amorphous HfO$_{2}$ surface with OH at an areal density of 6.7 nm⁻², O atom (in C7H12HfNO; bonded to H and Hf, and to Hf of the surface) of the adsorbed product of the step O-Hf(C5H5)(NMe2)2* + H2O → O-Hf(C5H5)(NMe2)(OH)* + HNMe2 (earlier: HfCp(NMe2)3 binds at O-H and loses NMe2 as HNMe2), surface coverage 0.84 nm⁻² by HSE06 ΔSCF on r2SCAN+rVV10 geometries (remark: its lab check passed, but had no case like this; one small patch, and a learned potential made the glass; the product may have lower forms) -> O 1s binding energy (referenced to the vacuum level of the adsorbate-free surface, calibrated to one measured line) 536.36 eV, ΔE$_{B}$(O 1s) relative to the substrate line 2.01 eV
hydroxylated α-Al2O3(0001), with 15.3 bridging OH per nm², O atom (in C4H10AlO4; bonded to O and Al) of the adsorbed product of the step O-AlMe(OiPr)* + O3 → O-Al(OiPr)(OOOMe)* (earlier: AlMe2(OiPr) monomer binds at O-H and loses Me as CH4), coverage 0.73 per nm² by r2SCAN ΔSCF on r2SCAN+rVV10 geometries (remark: its lab check passed, but had no case like this; the product may have lower forms) -> O 1s binding energy (referenced to the vacuum level of the adsorbate-free surface, calibrated to one measured line) 536.29 eV, ΔE$_{B}$(O 1s) relative to the substrate line 2.05 eV, ΔBE_initial(O 1s) vs. substrate peak 1.83 eV, relaxation contribution to the O 1s chemical shift with respect to the substrate peak 0.22 eV
(101) face of alpha-cristobalite SiO$_{2}$ carrying 4.9 hydroxyls per square nanometre as single silanols, surface O atom (bonded to Si, and to Ti of the adsorbate; 0.3 Å below the adsorbate-free surface's top heavy atom) beside the adsorbed product of the step O-SiMe3* + Ti(OiPr)4 → O-Ti(OiPr)3* + SiMe3(OiPr) (earlier: SiMe3(NMe2) binds at O-H and loses NMe2 as HNMe2), surface coverage 0.61 nm⁻² by HSE06 ΔSCF on r2SCAN+rVV10 geometries (remark: its lab check passed, but had no case like this; the product may have lower forms) -> O 1s binding energy (referenced to the vacuum level of the adsorbate-free surface, calibrated to one measured line) 536.92 eV, ΔE$_{B}$(O 1s) relative to the substrate line -1.03 eV
hydroxylated ($\bar{1}$11) face of monoclinic-phase ZrO$_{2}$ bearing 4.5 bridging OH groups per square nanometer, O atom (bonded to C and Al, and to Zr of the surface) of intact adsorbed AlMe2(OiPr), surface coverage 0.75 nm⁻² by r2SCAN ΔSCF on r2SCAN+rVV10 geometries (remark: its lab check passed, but had no case like this; a bond of the surface opens) -> O 1s binding energy (referenced to the vacuum level of the adsorbate-free surface, calibrated to one measured line) 536.17 eV, ΔE$_{B}$(O 1s) relative to the substrate line 1.51 eV, ΔBE_initial(O 1s) vs. substrate peak 0.59 eV, relaxation contribution to the O 1s chemical shift with respect to the substrate peak 0.92 eV
bare rutile TiO2(110), surface O atom (bonded to 2 Ti, and to Si of the adsorbate; 0.2 Å above the adsorbate-free surface's top heavy atom) beside the adsorbed product of the step Si2Cl6 → SiCl3* + SiCl3* (SiCl3 = trichlorosilyl), coverage 0.87 per nm² by r2SCAN ΔSCF on r2SCAN+rVV10 geometries (remark: its lab check passed, but had no case like this; the product may have lower forms) -> O 1s binding energy (referenced to the vacuum level of the adsorbate-free surface, calibrated to one measured line) 536.96 eV, ΔE$_{B}$(O 1s) relative to the substrate line 0.90 eV, ΔBE_initial(O 1s) vs. substrate peak 0.01 eV, relaxation contribution to the O 1s chemical shift with respect to the substrate peak 0.89 eV